r2SCAN+rVV10 run on Ca4InO (Cmcm), (010) surface finished: workfunction = 2.99 eV
r2SCAN+rVV10 run on tetragonal Sc3RuBr4 (#88), (100) surface plane finished: workfunction = 4.88 eV
DFT-r2SCAN run on trigonal Sn5As6 (#164), (01-13) surface plane finished: workfunction = 4.55 eV
r2SCAN+rVV10 run on rhombohedral CsSc3S4 (#166), (01-18) surface plane finished: workfunction = 2.41 eV